DFT results

formula; case; method; remark; result
the reaction SiHBr2* → SiHBr* + Br* on Si-terminated hexagonal MoSi2(10-11); -; harmonic transition-state theory on RPBE//rev-vdW-DF2; "the surface itself rearranges; an earlier saddle may be higher"; "log₁₀ of the forward rate constant kf (s⁻¹) at 200 °C 10.3; log₁₀ of the forward rate constant kf (s⁻¹) at 300 °C 10.7; log₁₀ of the forward rate constant kf (s⁻¹) at 400 °C 10.9; lg(k_rev/s⁻¹) at 300 °C, site-normalised, unit coverages 4.8"
Ta(CH₃O)₃* decomposition to Ta(CH₃O)₂* and CH₃O* over the N-terminated (101̄1) facet of epsilon-TaN; -; harmonic transition-state theory on optB88-vdW//rev-vdW-DF2; the same calculation in rev-vdW-DF2 missed its lab check on barriers; "log₁₀ of the forward rate constant kf (s⁻¹) at 200 °C 6.4; log₁₀ of the forward rate constant kf (s⁻¹) at 300 °C 7.5; log₁₀ of the forward rate constant kf (s⁻¹) at 400 °C 8.4; lg(k_rev/s⁻¹) at 300 °C, site-normalised, unit coverages 4.0"
the reaction SiHI* → SiH* + I* on Cu(111); -; harmonic transition-state theory on optB88-vdW//rev-vdW-DF2; the same calculation in rev-vdW-DF2 missed its lab check on barriers; "log₁₀ of the forward rate constant kf (s⁻¹) at 200 °C 11.5; log₁₀ of the forward rate constant kf (s⁻¹) at 300 °C 11.6; log₁₀ of the forward rate constant kf (s⁻¹) at 400 °C 11.7; lg(k_rev/s⁻¹) at 300 °C, site-normalised, unit coverages 8.3"
surface step Al(CH₃)* + H* → Al* + CH₄* on the Al/Ni-terminated NiAl(110) surface; -; harmonic transition-state theory on RPBE//rev-vdW-DF2; -; "log₁₀(k1/s⁻¹), forward step, per site with θ = 1 for each adsorbed reactant, T = 200 °C -7.7; log₁₀(k1/s⁻¹), forward step, per site with θ = 1 for each adsorbed reactant, T = 300 °C -4.1; log₁₀(k1/s⁻¹), forward step, per site with θ = 1 for each adsorbed reactant, T = 400 °C -1.6; lg(k_rev/s⁻¹) at 300 °C, site-normalised, unit coverages 0.3"
the reaction Ni(tmeda)Cl* → NiCl* + tmeda* on Si-terminated NiSi2(111); tmeda: tetramethylethylenediamine; harmonic transition-state theory on r2SCAN+rVV10//rev-vdW-DF2; "the same calculation in rev-vdW-DF2 missed its lab check on barriers; the barrier may be far too high, as the path may not begin at the reactant's lowest pose"; "log₁₀ of the forward rate constant kf (s⁻¹) at 200 °C 5.1; log₁₀ of the forward rate constant kf (s⁻¹) at 300 °C 6.4; log₁₀ of the forward rate constant kf (s⁻¹) at 400 °C 7.3; lg(k_rev/s⁻¹) at 300 °C, site-normalised, unit coverages 4.7"
reaction RuCp2* → Ru(Cp)* + (Cp)* on Ru(0001) precovered with 10.1 O per nm²; 1.59 nm² surface supercell; harmonic transition-state theory on r2SCAN+rVV10//rev-vdW-DF2; "the same calculation in rev-vdW-DF2 missed its lab check on clean surfaces' barriers; includes a transfer of charge that depends on the cell, and is probably overstated; DFT didn't follow the whole path; may be too fast, as any rise to the separated fragments isn't counted"; "log₁₀ of the forward rate constant kf (s⁻¹) at 200 °C -6.1; log₁₀ of the forward rate constant kf (s⁻¹) at 300 °C -2.8; log₁₀ of the forward rate constant kf (s⁻¹) at 400 °C -0.5"
the reaction CNH* → NH* + C* on Co/Si-terminated CoSi2(110); -; harmonic transition-state theory on rev-vdW-DF2; this method missed its lab check on barriers; "log₁₀ of the forward rate constant kf (s⁻¹) at 200 °C 0.1; log₁₀ of the forward rate constant kf (s⁻¹) at 300 °C 1.9; log₁₀ of the forward rate constant kf (s⁻¹) at 400 °C 3.2; lg(k_rev/s⁻¹) at 300 °C, site-normalised, unit coverages -0.2"
elementary step MoOBr₂* + * → MoOBr* + Br* on Mo₃Si(110) with Si termination; -; harmonic transition-state theory on rev-vdW-DF2; this method missed its lab check on barriers; "log₁₀ of the forward rate constant kf (s⁻¹) at 200 °C 10.4; log₁₀ of the forward rate constant kf (s⁻¹) at 300 °C 10.8; log₁₀ of the forward rate constant kf (s⁻¹) at 400 °C 11.1; lg(k_rev/s⁻¹) at 300 °C, site-normalised, unit coverages 11.6"
bond scission step c-[C(CH₃)CH₂CH₂CH₂CH]* → c-[C(CH₃)CH₂CH₂CHCH]* + H* on the Sc/Si termination of ScSi(010) (lattice constants c < a < b); -; harmonic transition-state theory on optB88-vdW//rev-vdW-DF2; "the same calculation in rev-vdW-DF2 missed its lab check on barriers; the program warned about an electronic state"; "log₁₀ of the forward rate constant kf (s⁻¹) at 200 °C 6.9; log₁₀ of the forward rate constant kf (s⁻¹) at 300 °C 7.8; log₁₀ of the forward rate constant kf (s⁻¹) at 400 °C 8.5; lg(k_rev/s⁻¹) at 300 °C, site-normalised, unit coverages 4.2; common logarithm of the reaction probability per molecule striking the surface from the gas at 300 °C -1.0"
reaction Si3H8* → SiH3SiH2* + SiH3* on Si-terminated C54-TiSi2(111) precovered with 8.8 Si per nm²; 1.36 nm² surface supercell; harmonic transition-state theory on RPBE//rev-vdW-DF2; the reactant is unbound in this method, so this means little; "log₁₀ of the forward rate constant kf (s⁻¹) at 200 °C 1.3; log₁₀ of the forward rate constant kf (s⁻¹) at 300 °C 3.2; log₁₀ of the forward rate constant kf (s⁻¹) at 400 °C 4.6"
elementary step Mo(NH₂)(HI)* → Mo(NH₂)* + HI* on the Mo/N termination of β-Mo₂N(001); -; harmonic transition-state theory on optB88-vdW//rev-vdW-DF2; the same calculation in rev-vdW-DF2 missed its lab check on barriers; "log₁₀ of the forward rate constant kf (s⁻¹) at 200 °C 8.5; log₁₀ of the forward rate constant kf (s⁻¹) at 300 °C 9.2; log₁₀ of the forward rate constant kf (s⁻¹) at 400 °C 9.7; lg(k_rev/s⁻¹) at 300 °C, site-normalised, unit coverages 11.2"
the reaction AlH2Br* → AlH2* + Br* on Al-terminated γ-TiAl(110); -; harmonic transition-state theory on rev-vdW-DF2; "this method missed its lab check on barriers; a bond is so stretched that an adsorbate may be little more than its pieces"; "log₁₀ of the forward rate constant kf (s⁻¹) at 200 °C 7.8; log₁₀ of the forward rate constant kf (s⁻¹) at 300 °C 8.7; log₁₀ of the forward rate constant kf (s⁻¹) at 400 °C 9.3"
NH₃* decomposition to NH₂* and H* on the (111) face of iridium carrying 1.9 acetylacetonate groups per square nanometer; 1.61 nm² cell, acac: acetylacetonate; harmonic transition-state theory on r2SCAN+rVV10//rev-vdW-DF2; the same calculation in rev-vdW-DF2 missed its lab check on clean surfaces' barriers; "log₁₀ of the forward rate constant kf (s⁻¹) at 200 °C 0.1; log₁₀ of the forward rate constant kf (s⁻¹) at 300 °C 2.5; log₁₀ of the forward rate constant kf (s⁻¹) at 400 °C 4.1; lg(k_rev/s⁻¹) at 300 °C, site-normalised, unit coverages 6.7"
the reaction AlH2(N(CH3)3)* → AlH(N(CH3)3)* + H* on Al-terminated θ-CuAl2(001); -; harmonic transition-state theory on RPBE//rev-vdW-DF2; the surface itself rearranges; "log₁₀ of the forward rate constant kf (s⁻¹) at 200 °C 7.9; log₁₀ of the forward rate constant kf (s⁻¹) at 300 °C 8.8; log₁₀ of the forward rate constant kf (s⁻¹) at 400 °C 9.5; lg(k_rev/s⁻¹) at 300 °C, site-normalised, unit coverages 9.8"
*CHOH → *CH + *OH on the Si-terminated (101̄2) facet of NbSi₂; -; harmonic transition-state theory on rev-vdW-DF2; "this method missed its lab check on barriers; the surface itself rearranges"; "log₁₀ of the forward rate constant kf (s⁻¹) at 200 °C 7.5; log₁₀ of the forward rate constant kf (s⁻¹) at 300 °C 8.6; log₁₀ of the forward rate constant kf (s⁻¹) at 400 °C 9.3"
decomposition of surface-bound SiFI to SiI* and F* on Ru/Si-terminated CsCl-type RuSi (110); -; harmonic transition-state theory on rev-vdW-DF2; this method missed its lab check on barriers; "log₁₀ of the forward rate constant kf (s⁻¹) at 200 °C 4.9; log₁₀ of the forward rate constant kf (s⁻¹) at 300 °C 6.2; log₁₀ of the forward rate constant kf (s⁻¹) at 400 °C 7.1; lg(k_rev/s⁻¹) at 300 °C, site-normalised, unit coverages 11.8"